Computed values

Compound, Symmetry, System, Method, Remark, Result
copper gallium selenide (Cu3GaSe4), I-42m, -, r²SCAN, -, D_calc 5.71 g/cm^3; energy above the convex hull of competing phases -1 meV/atom; cohesive energy Ec 3.48 eV atom⁻¹; D(EF) 0.71 per eV per atom
Gd3CuO6, P-1, -, GGA-PBEsol, -, heat of formation -2.8 eV atom⁻¹
RbCaIBr2, P4mm, -, HSE, -, calculated bandgap 5.1 eV
zirconium nitride (Zr4N3), C2/m, -, r²SCAN, -, relative spread of the superconducting gap Δk across the Fermi surface in r2SCAN 48 %; ξ_clean (r²SCAN) 398 nm; defect-free London length λL 60 nm; r2SCAN product λ⟨ω²⟩ of EPC constant and mean square phonon frequency 612 meV²; Allen-Dynes logarithmic average frequency ωln calculated with the r2SCAN functional 27.8 meV
La4Mg intermetallic, I4/m, spin-orbit: if heavy, r²SCAN, -, "logarithmic average phonon frequency ω_log in r2SCAN, including any spin-orbit correction 4.8 meV; intrinsic London penetration depth from r²SCAN, with any correction for spin-orbit coupling 96 nm; clean-limit coherence length (r2SCAN, with any SOC correction) 16 nm; superconducting gap variation across the Fermi surface (r2SCAN, SOC-corrected where applicable) 19 %; λ⟨ω²⟩ (r2SCAN, with any SOC correction) 75 meV²"
La4Mg3Al, R-3m, -, r²SCAN, -, calculated bandgap 0.0 eV
cesium lithium zinc telluride (CsLiZnTe2), I-4m2, -, r2SCAN+rVV10, -, net magnetization 0.0 μB per atom
magnesium silicide (Mg2Si), Fm-3m, -, r2SCAN+rVV10, -, net magnetization 0.0 μB per atom
La4Rh3Au intermetallic, Pmm2, -, r²SCAN, -, shear elastic modulus 16 GPa; Young modulus 45 GPa
Hf2ZrN, P63/mmc, (10-13) surface, r²SCAN, -, work function Φ 4.0 eV
thallium thorium telluride (Tl2ThTe3), C2/m, -, "derived from AMSET without the carriers' screening of phonons (r2SCAN's bands fitted to HSE06's, with spin-orbit coupling), and from the phonons' Boltzmann equation (r2SCAN+rVV10)", -, peak n-type ZT at 600 K with the lattice thermal conductivity scaled from 300 K 0.653
lanthanum bismuth oxide (La3BiO6), C2/m, -, HSE, -, calculated smallest direct gap 4.14 eV
BaPtIn2 intermetallic, Cmcm, -, "Ziman's formula (on r2SCAN's electron-phonon coupling, with PBEsol's spin-orbit correction)", -, (1/ρ)(dρ/dT) of the phonon-limited resistivity at 300 K in r2SCAN with any SOC correction 0.342 % per K
Ag2ZnSnS4, I-42m, -, strained cells' stresses (r2SCAN), -, AMSET input longitudinal modulus 86 GPa
AgHg2AlS4, I-4, -, r²SCAN, -, ε_elec from r2SCAN 7.06
As3Se4, C2/m, -, "r2SCAN+rVV10, from the Fermi surface", -, mean plasma frequency 3.09 eV
HgTeSe2(103) surface, P42/ncm, -, r2SCAN+rVV10, -, surface energy σ 0.2 J/m2
manganese arsenide (Mn3As), Cmcm, -, r²SCAN, -, spectral width of the hyperbolic region 0.00 eV; chroma √(a*² + b*²) 5; lightness in CIE L*a*b* colour space 74; a* value -2; b* value 4; minimum plasma energy over polarizations 0.61 eV
KAlSb4, Pnma, -, Boltzmann equation in r2SCAN+rVV10, -, "r2SCAN BTE coherent share of κ_lat at 300 K 4.88 %; κL,max/κL,min at 300 K (r2SCAN, BTE) 4.17; worst-direction phonon thermal conductivity kph at 300 K (Boltzmann transport, r2SCAN) 0.79 W m-1 K-1; mean relative phonon linewidth at 300 K (BTE, r2SCAN) 1.42 %; r²SCAN+rVV10 κl,avg at T = 300 K 1.6 W m-1 K-1"
bismuth indium telluride (BiIn3Te2), I4/mmm, -, r2SCAN+rVV10, "without scattering by electrons; metallic, and in good metals electrons carry most of the heat; the lattice part leaves out scattering by electrons, so may be too high", "electronic thermal conductivity at 300 K from the Wiedemann–Franz law (r2SCAN) 30.00 W m-1 K-1; r2SCAN phonon thermal conductivity in the a direction at 300 K from Boltzmann transport theory 2.82 W m-1 K-1; BTE-calculated b-direction phonon thermal conductivity κph at 300 K in r2SCAN 2.82 W m-1 K-1; lattice thermal conductivity along [001] at 300 K obtained by solving the BTE with r2SCAN force constants 1.10 W m-1 K-1; mean κ_lat at 300 K with no phonon–isotope scattering (r2SCAN phonon BTE) 2.25 W m-1 K-1; κL along the highest-κ direction at 300 K (r2SCAN, BTE) 2.82 W m-1 K-1"
ZnHPO4·H2O, P-1, (001) surface, r2SCAN+rVV10, -, surface energy σ 0.2 J/m2
hafnium selenide (Hf2Se), Pnnm, -, r2SCAN+rVV10, -, net magnetization 0.0 μB per atom
half-Heusler VCoGe, -, -, r²SCAN, -, "maximum electromechanical coupling coefficient k_t² 3.0 %; highest longitudinal piezoelectric charge constant 9.3 pC/N; highest longitudinal piezoelectric stress constant 1.92 C m⁻²; largest thin-film transverse piezoelectric coefficient e31,f 1.85 C m⁻²; g33,max 24.5 mV m/N; (e31,f²/ε)_max 9.3 GPa"
Mg3GaN, Pm-3m, -, Boltzmann equation in r2SCAN, "without scattering by electrons; metallic, and in good metals electrons carry most of the heat; the lattice part leaves out scattering by electrons, so may be too high", "electronic thermal conductivity at 300 K from the Wiedemann–Franz law (r2SCAN) 55.00 W m-1 K-1; κL,max/κL,min at 300 K (r2SCAN, BTE) 1.00; worst-direction phonon thermal conductivity kph at 300 K (Boltzmann transport, r2SCAN) 7.96 W m-1 K-1; average lattice thermal conductivity at 300 K (r2SCAN) 7.96 W m-1 K-1"